Within rSCAN, diniobium pentoxide (C2/m) (sheared by +2.25% between the [100] and [010] axes) is found to have a directionally averaged hole effective mass (harmonic mean) of 1.226 m_0.
ilmenite nickel titanium trioxide (under 4 GPa pressure) was studied in HLE17, where its directionally averaged hole effective mass (harmonic mean) equals 1.599 m_0 and its maximum local spin moment equals 1.576 μB. In experiments on NiTiO3 (trigonal, R-3) at ambient pressure, the ordered moment is 2.2 μB (for Ni, 4.2 K).
CaB₂F₈ (P3̄m1) (ε_biax = +1.6% in the (0001) plane, all other strains zero) was studied in r2SCAN+rVV10 (remark: doubtful), where its directionally averaged hole effective mass (harmonic mean) equals 7.154 m_0.
C₁₉H₁₄F₆N₂ (P1̄) was studied in DFT-LDA (remark: doubtful: the cell isn't fully relaxed), where its directionally averaged hole effective mass (harmonic mean) equals 3.823 m_0.
Within r2SCAN meta-GGA, Na₄GaCl₅ (C2/m) (biaxially strained by +1% in the (001) plane) is found to have a directionally averaged hole effective mass (harmonic mean) of 2.320 m_0, an E(ε) − E(0) of 0.495 meV atom⁻¹ and an average in-plane stress (tensile positive) of 0.478 GPa.
KAu₂P (I4̄2d) (biaxially strained by -1.5% in the (001) plane) was studied in r2SCAN meta-GGA, where its directionally averaged hole effective mass (harmonic mean) equals 0.261 m_0, its E(ε) − E(0) equals 1.162 meV atom⁻¹ and its average in-plane stress (tensile positive) equals -0.392 GPa.
Mg₆SnO₈ (Fm3̄m) was studied in optB88-vdW (remark: doubtful), where its directionally averaged hole effective mass (harmonic mean) equals 1.596 m_0.
Within r2SCAN meta-GGA, Pb7Se3Te4 (R-3m) (+0.8% uniaxial strain along [0001]) is found to have a directionally averaged hole effective mass (harmonic mean) of 0.136 m_0, an E(ε) − E(0) of 0.266 meV atom⁻¹ and an applied uniaxial stress (σ > 0 for tension) of 0.349 GPa.
Within r2SCAN+rVV10, C5Br8F4N2O (C2/c) is found to have a directionally averaged hole effective mass (harmonic mean) of 2.738 m_0.
C2N2Te3 (Pnma) was studied in DFT-LDA (remark: doubtful), where its directionally averaged hole effective mass (harmonic mean) equals 0.769 m_0.
Within r2SCAN+rVV10, SnPt₂S₃Se₃ (P3m1) is found to have a directionally averaged hole effective mass (harmonic mean) of 1.139 m_0.
zinc metasilicate ilmenite (biaxially strained by +2% in the (101̄0) plane) was studied in SG4, where its directionally averaged hole effective mass (harmonic mean) equals 1.638 m_0.
Ga₂TeSe₄ (C2/m) was studied in r2SCAN+D3(BJ), where its directionally averaged hole effective mass (harmonic mean) equals 0.512 m_0.
Nb₂SbO₇F (Cmmm) (biaxially strained by +3% in the (001) plane) was studied in HSE06 hybrid DFT (remark: doubtful), where its directionally averaged hole effective mass (harmonic mean) equals 2.309 m_0.
In₆AlAs₂P₅ (Cm) was studied in DFT (PBEsol), where its directionally averaged hole effective mass (harmonic mean) equals 0.116 m_0.
Within r2SCAN meta-GGA, chalcopyrite copper aluminium disulphide (biaxially strained by +1% in the (001) plane) is found to have a directionally averaged hole effective mass (harmonic mean) of 0.891 m_0, an E(ε) − E(0) of 1.030 meV atom⁻¹ and an average in-plane stress (tensile positive) of 0.975 GPa. When unstrained CuAlS2 (I-42d) is measured, the hole mass is 1.1 m_e (single crystal, heavy holes, topmost valence band V1, from exciton translation mass 1.0-1.3, exciton reflectivity analysis).
K2PbSnO4 (P-6m2) was studied in r2SCAN meta-GGA (remark: doubtful), where its directionally averaged hole effective mass (harmonic mean) equals 8.730 m_0.
Within r2SCAN meta-GGA, Rb₂NaNF₆ (Fm3̄m) (fixed Cs₂NaNF₆ cell) (remark: doubtful) is found to have a directionally averaged hole effective mass (harmonic mean) of 7.231 m_0.
trilead tetraoxide (Pbam) (under uniaxial strain of -0.5% in the [100] direction) was studied in r2SCAN meta-GGA, where its directionally averaged hole effective mass (harmonic mean) equals 0.525 m_0, its E(ε) − E(0) equals 0.069 meV atom⁻¹ and its applied uniaxial stress (σ > 0 for tension) equals -0.264 GPa.
Within r2SCAN meta-GGA, WMo₂Se₆ (P6̄m2) (biaxially strained by +1.5% in the (0001) plane) is found to have a directionally averaged hole effective mass (harmonic mean) of 1.009 m_0.
Hf₂Zr₂S₇Se (P3m1) (under uniaxial strain of +1% in the [0001] direction) was studied in mTASK, where its directionally averaged hole effective mass (harmonic mean) equals 0.369 m_0.
BaAl₄O₇ (C2/c) (under uniaxial strain of +2.4% in the [001] direction) was studied in DFT (PBEsol) (remark: doubtful), where its directionally averaged hole effective mass (harmonic mean) equals 1.894 m_0.
Within WC, palmierite-type Ba₃Nb₂O₈ (remark: doubtful) is found to have a directionally averaged hole effective mass (harmonic mean) of 1.848 m_0.
Within r2SCAN meta-GGA, Ba₂SrCaS₄ (P2/m) is found to have a directionally averaged hole effective mass (harmonic mean) of 0.644 m_0, an isotropic shear modulus μ (Hill approximation) of 30.40 GPa, an E_Hill of 75.75 GPa, a Poisson's ratio (Voigt–Reuss–Hill average) of 0.246 and a polycrystalline P-wave velocity of 4.885 km/s.
Within optB88-vdW, La₂Y₂O₄I₃Br (I4mm) (remark: doubtful) is found to have a directionally averaged hole effective mass (harmonic mean) of 0.741 m_0.
MgZnHg₄S₆ (Cm) was studied in r2SCAN meta-GGA, where its directionally averaged hole effective mass (harmonic mean) equals 0.251 m_0.
Ga₄AlBN₆ (P3m1) was studied in MGGAC, where its directionally averaged hole effective mass (harmonic mean) equals 0.623 m_0.
Within DFT (PBEsol), ZnAl₂S₂TeSe (P1) (fixed ZnGa₂S₂TeSe cell) is found to have a directionally averaged hole effective mass (harmonic mean) of 0.892 m_0 and a median optical transition energy E_med of 5.358 eV.
CFN (I4mm) was studied in HSE06+D3(BJ) (remark: doubtful), where its directionally averaged hole effective mass (harmonic mean) equals 3.935 m_0.
Within r2SCAN meta-GGA, Sr₃MnN₃ (Cmcm) is found to have a directionally averaged hole effective mass (harmonic mean) of 1.063 m_0 and a maximum local spin moment of 1.861 μB.
Cs2ZnSi (Cmcm) was studied in r2SCAN meta-GGA, where its directionally averaged hole effective mass (harmonic mean) equals 0.623 m_0.
Within DFT-LDA, ordered Mg₀.₂₅Zn₀.₇₅O (Pmc2₁) is found to have a directionally averaged hole effective mass (harmonic mean) of 0.756 m_0.